DFT results

1. fluorite-type PtAl2 [Fm-3m], +2% biaxial strain in the (001) plane: RPBE (remark: without LO-TO splitting) highest zone-center phonon frequency 299 cm⁻¹
2. Hg₂SeS [P4̄m2], -1.2% equibiaxial strain in (100): rSCAN energy relative to the unstrained cell 1.930 meV/atom, mean in-plane stress, positive in tension -0.892 GPa
3. vacancy-ordered double perovskite Cs2SnCl6 [Fm-3m]: HSE06@PBE calculated smallest direct gap 4.029 eV [measured: band gap 3.9 eV (vacancy-ordered double perovskite)]
4. Ta₄NiP [P4/mcc]: GGA-PBE largest spin moment on one atom 0.000 μB
5. HfNiSi₂ [Pmm2]: PET-OMat-S (machine-learned potential) volume 14.9 Å³ per atom
6. CsSrI3 [Pm-3m]: LDA (remark: doubtful) hole mass (harmonic mean over directions) 1.096 m_e
7. Mg₃SeTe₂ [Imm2], +0.75% equibiaxial strain in (010): LDA energy relative to the unstrained cell 0.561 meV/atom, mean in-plane stress, positive in tension 0.493 GPa
8. TaWC [P3m1]: r²SCAN bulk modulus 300 GPa
9. HgZn₅Te₆ [Cm], -2% equibiaxial strain in (100): Stillinger-Weber (force field) energy relative to the unstrained cell 6.370 meV/atom, mean in-plane stress, positive in tension -1.793 GPa
10. Hf₄ZrW₃C₈ [Cm], +1.2% equibiaxial strain in (001): GGA-PBEsol volume 11.6 Å³ per atom
11. ZnSnO3 [C2/m], -1% uniaxial strain along [010]: GGA-PBE mean electron effective mass 0.17 electron masses
12. HfSiC₂ [P6₃mc], +0.5% equibiaxial strain in (101̄0): r²SCAN lowest optical phonon at the zone centre (negative if imaginary) 50.21 cm⁻¹, mean electronic relative permittivity 10.88, long-wavelength refractive index (mean over directions) 3.298